DFT results

| formula | symmetry | case | functional | remark | result | observed |
|---|---|---|---|---|---|---|
| Pd2Se3 | - | neutral palladium-on-selenium antisite defect (3-fold site) in a sheet, 20-atom host supercell | HISS | - | computed maximum gap around the Fermi energy 1.297 eV; computed gap between the highest occupied and lowest unoccupied levels 1.297 eV | - |
| Mg2CdHgTe4 | Amm2 | I substituting for Te (next to 1 Cd, 1 Hg and 2 Mg), 1 in 16 | rVV10 | - | computed maximum gap around the Fermi energy 0.735 eV; computed gap between the highest occupied and lowest unoccupied levels 0.000 eV | - |
| AgP2S6V | - | antimony atom occupying a phosphorus lattice site in a sheet, 1/4 substitution | r2SCAN | not the ground state | computed maximum gap around the Fermi energy 0.530 eV; computed gap between the highest occupied and lowest unoccupied levels 0.530 eV | - |
| Ga3In5S4Se4 | P3m1 | - | HSEsol | - | computed maximum gap around the Fermi energy 0.909 eV; computed gap between the highest occupied and lowest unoccupied levels 0.909 eV | - |
| LuO2Rb | P63/mmc | - | DD-RSH-CAM | - | computed maximum gap around the Fermi energy 6.897 eV; computed gap between the highest occupied and lowest unoccupied levels 6.897 eV | - |
| antimony sulfoiodide (SbSI) | C2/m | neutral interstitial antimony, 36-atom host supercell | HSE06+D3(BJ) | - | computed maximum gap around the Fermi energy 0.983 eV; computed gap between the highest occupied and lowest unoccupied levels 0.000 eV | undoped SbSI (phase not stated): optical gap = 1.79 eV (indirect forbidden gap, powdered single crystals, diffuse reflectance) |
| rhombohedral bismuth selenide | R-3m | gallium atom occupying a bismuth lattice site, 1/14 substitution | HSE06+D3(BJ) | - | computed maximum gap around the Fermi energy 1.163 eV; computed gap between the highest occupied and lowest unoccupied levels 1.163 eV | undoped Bi2Se3 (tetradymite, R-3m): band gap = 0.27 eV (298 K) |
| Ba2HgS3 | Pnma | phosphorus atom occupying a sulfur lattice site (site 3 of 3), 4.17% P substitution | HSE06 | doubtful | computed maximum gap around the Fermi energy 1.199 eV | - |
| tin(II) bromide (SnBr2) | Pnma | - | rev-vdW-DF2 | - | computed maximum gap around the Fermi energy 2.355 eV; computed gap between the highest occupied and lowest unoccupied levels 2.355 eV | band gap = 3.4 eV |
| CuK4O2RbSe | P4/mmm | neutral vacancy on the copper sublattice, 36-atom host supercell | PBEsol | - | computed maximum gap around the Fermi energy 1.177 eV; computed gap between the highest occupied and lowest unoccupied levels 0.000 eV | - |
| MgAl2O4 | Cmcm | Au substituting for Mg, 1 in 10 | DSH | doubtful | computed maximum gap around the Fermi energy 4.913 eV | - |
| RbNaTa2O6 | P4/mmm | neutral H interstitial, 30-atom cell | LDA | - | computed maximum gap around the Fermi energy 2.132 eV; computed gap between the highest occupied and lowest unoccupied levels 0.000 eV | - |
| Ga2In2SSe3 | P3m1 | neutral vacancy on the gallium sublattice (site 1 of 2), 32-atom host supercell | r²SCAN+D3(BJ) | - | computed maximum gap around the Fermi energy 0.600 eV; computed gap between the highest occupied and lowest unoccupied levels 0.000 eV | - |
| Pb8STe7 | P-1 | - | BLYP | - | computed maximum gap around the Fermi energy 0.750 eV; computed gap between the highest occupied and lowest unoccupied levels 0.750 eV | - |
| gallium(III) sulfide (Ga2S3) | - | free-standing 2D crystal | HISS | - | computed maximum gap around the Fermi energy 3.456 eV; computed gap between the highest occupied and lowest unoccupied levels 3.456 eV | - |
| Ba4SrAu2O8 | I4/mmm | neutral Sr-on-Ba antisite, 30-atom cell | r²SCAN0 | - | computed maximum gap around the Fermi energy 3.796 eV; computed gap between the highest occupied and lowest unoccupied levels 3.796 eV | - |
| Cd4HgSeTe4 | Cm | zinc atom occupying a cadmium lattice site (site 4 of 4), 1/12 substitution | HSE06 | - | computed maximum gap around the Fermi energy 0.824 eV; computed gap between the highest occupied and lowest unoccupied levels 0.824 eV | - |
| B2Ba2O6Sr | R-3m | lanthanum atom occupying a strontium lattice site, 1/4 substitution | r2SCAN | - | computed maximum gap around the Fermi energy 3.922 eV; computed gap between the highest occupied and lowest unoccupied levels 0.000 eV | - |
| AsLa6Mg12P17Zn6 | P31m | - | PBEsol | - | computed maximum gap around the Fermi energy 0.509 eV; computed gap between the highest occupied and lowest unoccupied levels 0.509 eV | - |
| Cu2MgSSe3Si | Cm | tellurium atom occupying a sulfur lattice site, 1/4 substitution | r²SCANh | - | computed maximum gap around the Fermi energy 1.871 eV; computed gap between the highest occupied and lowest unoccupied levels 1.871 eV | - |
| S5TeZn6 | C2 | - | LDA | - | computed maximum gap around the Fermi energy 1.689 eV; computed gap between the highest occupied and lowest unoccupied levels 1.689 eV | - |
| BeZn4Te5 | R3m | Ga substituting for Zn (site 3 of 4), 1 in 16 | r2SCAN | doubtful: the moment doesn't fit the electron count, so bands are partly filled on this k-mesh | computed maximum gap around the Fermi energy 1.059 eV; computed gap between the highest occupied and lowest unoccupied levels 0.000 eV | - |
| Al6As5Sb | Pmm2 | silicon atom occupying an aluminum lattice site (site 1 of 4), 1/12 substitution | r²SCAN+rVV10 | - | computed maximum gap around the Fermi energy 0.994 eV; computed gap between the highest occupied and lowest unoccupied levels 0.000 eV | - |
| AlAsInSb | P3m1 | - | CAM-B3LYP | - | computed maximum gap around the Fermi energy 3.237 eV; computed gap between the highest occupied and lowest unoccupied levels 3.237 eV | - |
| AlAs2B | R3m | neutral vacancy on the aluminum sublattice (site 2 of 2), 72-atom host supercell | AM05 | - | computed maximum gap around the Fermi energy 0.282 eV; computed gap between the highest occupied and lowest unoccupied levels 0.000 eV | - |
| HgMgS2 | Cm | - | r²SCAN+D3(BJ)-ATM | - | computed maximum gap around the Fermi energy 1.493 eV; computed gap between the highest occupied and lowest unoccupied levels 1.493 eV | - |
| Ca5Ge3O11 | P-1 | - | DD-r²SCANH | - | computed maximum gap around the Fermi energy 6.885 eV; computed gap between the highest occupied and lowest unoccupied levels 6.885 eV | - |
| Cd5Zn5S8Te2 | P1 | Sb substituting for Cd (site 5 of 5), 1 in 10 | DD-r²SCANH | doubtful | computed maximum gap around the Fermi energy 1.279 eV | - |
| Al3CrMg2S8 | R-3m | neutral magnesium-on-aluminum antisite defect, 28-atom host supercell | TPSSh | - | computed maximum gap around the Fermi energy 1.699 eV; computed gap between the highest occupied and lowest unoccupied levels 0.000 eV; total magnetization of the cell 5 μ_B; largest on-site spin moment 2.894 μ_B | - |
| AgCl6Cs2Lu | Fm-3m | neutral silver-on-cesium antisite defect, 40-atom host supercell | DD-r²SCANH | - | computed maximum gap around the Fermi energy 6.625 eV; computed gap between the highest occupied and lowest unoccupied levels 6.625 eV | - |
| GeN2Sr | P21/c | neutral interstitial germanium, 32-atom host supercell | WC | - | computed maximum gap around the Fermi energy 1.830 eV; computed gap between the highest occupied and lowest unoccupied levels 1.830 eV | - |
| Mg3N8Si3Y2 | Pm | antimony atom occupying a silicon lattice site (site 2 of 2), 1/6 substitution | HSE06 | - | computed maximum gap around the Fermi energy 1.890 eV; computed gap between the highest occupied and lowest unoccupied levels 0.000 eV | - |